DFT results

| formula | space group | system | experiment | functional | remark | result |
|---|---|---|---|---|---|---|
| trigonal VSiC₂ | P3m1 | (112̄0) surface plane, 4.7 Å film | - | PBEsol | - | surface formation energy 2.42 J/m2 |
| α-MnTe | - | (101̄0) surface plane, 7.3 Å film | bulk MnTe (NiAs type, P63/mmc): band gap 1.27 eV | PBE | not the ground state | theoretical energy gap 0.00 eV |
| HfTiVN3 | P3m1 | O substituting for N (next to 3 Hf and 3 Ti), 16.7% O | - | PBE | - | N(E) within ~0.4 eV of E_F 0.526 states/eV per atom |
| hexagonal ordered Ta₀.₅Nb₀.₅N | P6̄ | - | - | AM05 | doubtful: it includes the strain energy of another functional's geometry | ΔH_f -1.46 eV/atom |